Calculated properties

We ran r²SCAN+U+rVV10 on CaMo2O4 (Fd-3m, No. 227) and found that its computed lowest direct bandgap is 3.13 eV.
When ZnAl2GeN4 (Pmn21, No. 31) is calculated with r2SCAN, the computed lowest direct bandgap is 3.54 eV.
When defect chalcopyrite ZnGa2Te4 (I-4) is calculated with HSE06, the computed lowest direct bandgap is 1.94 eV and the computed energy gap including spin-orbit interaction is 1.57 eV. In the lab, it shows a band gap of 1.35 eV (defect chalcopyrite, 298 K, structure uncertain) and a band gap of 1.35 eV (defect chalcopyrite, 298 K, structure assignment uncertain).
When Ni3Fe2(SeO3)6·2H2O (P-1, No. 2) is calculated with r²SCAN+U+rVV10, the computed lowest direct bandgap is 2.27 eV.